r²SCAN run on tetragonal Rh2YbSi2(1 0 3) in I4/mmm, outermost layer Rh, subsurface Si finished: half the trace of the surface stress tensor (tensile positive) = -0.2 N/m